{"formula": "H interstitial at SiO₂/4H-SiC interfaces on the two polar faces", "case": "1.2 Å into the amorphous SiO2 from interface 1, the Si face, (0001), of 4H-SiC against SiO2, bonded to 1 C at charge +2, bonded to 1 Si at charge -1", "xc": "HSE06", "remark": "one site in one model; one charge is only metastable; includes a wider rearrangement of the stack; this method missed its lab check; includes rebonding", "ε_vert(+2 → +1) − E_VBM of 4H-SiC [eV]": 1.59, "reorganisation energy released in charge state +1 after vertical charge transition from +2 [eV]": 1.96, "configuration-coordinate difference ΔQ between the +2 and +1 charge states [amu^½ Å]": 6.0}